At the optB86b-vdW on r2SCAN geometries level, dissolved Nb in RhSi (rhodium silicide) in #62 (rich limits set by the pure elements or spontaneous vacancies, ignoring other compounds) (remark: the same calculation in r2SCAN missed its lab check; may not be converged with the cell's size; this route is in doubt) shows an activation energy for Rh-vacancy-mediated diffusion at equilibrium under Rh-rich conditions, referenced to the most stable site of 6.21 eV and a Si-rich equilibrium activation enthalpy of diffusion via V_Rh, with its most stable site as the zero of energy of 3.53 eV.
According to RPBE on r2SCAN geometries, dissolved Pt in RhAl intermetallic in #221 (rich limits set by the pure elements or spontaneous vacancies, ignoring other compounds) (remark: the same calculation in r2SCAN missed its lab check; this route is in doubt) has an activation energy for Rh-vacancy-mediated diffusion at equilibrium under Rh-rich conditions, referenced to the most stable site of 4.71 eV, a Rh-rich equilibrium activation enthalpy of diffusion via V_Al, with its most stable site as the zero of energy of 2.42 eV, an Al-rich equilibrium activation enthalpy of diffusion via V_Rh, with its most stable site as the zero of energy of 3.01 eV and an activation energy for Al-vacancy-mediated diffusion at equilibrium under Al-rich conditions, referenced to the most stable site of 7.06 eV.